Calculated properties

Task: estimate the r²SCAN+rVV10 result for SrHfAs$_2$ (R3m).
Answer: mean atoms-in-molecules (AIM) charge on Sr 1.38 e, mean atoms-in-molecules (AIM) charge on Hf 1.88 e and mean atoms-in-molecules (AIM) charge on As -1.63 e

Task: estimate the r²SCAN result for BaSrGe3 (Cmcm).
Answer: mean atoms-in-molecules (AIM) charge on Ba 1.24 e, mean atoms-in-molecules (AIM) charge on Sr 1.32 e and mean atoms-in-molecules (AIM) charge on Ge -0.85 e

Q: What does r²SCAN give for TiZnAl$_2$ (P4/mmm)?
A: The mean atoms-in-molecules (AIM) charge on Ti is 0.98 e, the mean atoms-in-molecules (AIM) charge on Zn is -0.94 e and the mean atoms-in-molecules (AIM) charge on Al is -0.02 e.

Task: estimate the r²SCAN+U result for Cs4KPu3O12 (I4/m).
Answer: mean atoms-in-molecules (AIM) charge on Cs 0.86 e, mean atoms-in-molecules (AIM) charge on K 0.87 e, mean atoms-in-molecules (AIM) charge on Pu 2.71 e and mean atoms-in-molecules (AIM) charge on O -1.04 e